rock-salt CaTe (Fm-3m) (+1.5% biaxial strain in the (110) plane) was studied in r²SCAN, where its mass per unit volume equals 4.183 g/cc, its average nearest-neighbor distance equals 3.204 angstrom, its d_min(Te–first shell) equals 3.204 angstrom, its distance from Te to its farthest first-shell neighbor equals 3.243 angstrom and its strain perpendicular to the (110) plane equals -0.924 %. Experimentally, unstrained CaTe (B1, Fm-3m) has a density of 4.33 g/cm³.
Within MACE-MPA-0 (machine-learned potential), tetragonal Li3SbTe4 (I-42m) is found to have a V/N of 32.5 Å³ per atom.